## MoFePt2 (P4/mmm)
DFT-PBEsol results
remark: doubtful
magnetocrystalline anisotropy energy (positive for an easy axis): 0.215 meV atom⁻¹
MAE density (easy axis if positive): 2.434 MJ/m³